First-principles data

| compound | symmetry | theory | resistivity times mean free path along worst axis [×10⁻¹⁶ Ω m²] |
|---|---|---|---|
| monoclinic Cu2Au2In | #12 | r2SCAN | 9.24 |
| hexagonal Rh2Ta9S6 | #189 | r2SCAN | 86.7 |
| monoclinic La3Ga4Si4 | #12 | r2SCAN | 42.0 |
| orthorhombic ZrFeAl4 | #51 | r2SCAN | 53.6 |